| compound | symmetry | system | functional | spin population summed over all Ag atoms [electrons] | spin population summed over all C atoms [electrons] |
|---|---|---|---|---|---|
| C | Fd-3m | Ag on C's site, charge -2, spin 1/2, about Cs symmetry | PBEsol on HSE06 geometries | 0.21 | 0.79 |